Computed values

| Formula | Symmetry | System | Theory | Remark | Result |
|---|---|---|---|---|---|
| TaMoSiC3 | Cm | - | HSE06 | - | density of states within about 0.4 eV of the Fermi level 0.336 states/eV per atom |
| O2V(R) | - | Ru_{V}, 12.5% Ru substitution | MS-B86bl | doubtful | density of states within about 0.4 eV of the Fermi level 0.379 states/eV per atom; spin polarisation near the Fermi level 94.10 %; net spin moment of the cell 5 μB; largest spin moment on one atom 1.143 μB |